Calculated properties

optB88-vdW//r2SCAN+rVV10 gives NH3 adsorbed on a full inhibitor layer of aniline (bound by aniline → C6H6N* + ½ H2; 2.0 per nm²) on pristine W(110) (1.48 nm² cell) (remark: r2SCAN+rVV10 missed its lab check on layers' densities and losses; the reference surface relaxed to a lower form) a molecular ΔE_ads (negative for binding) of -0.70 eV.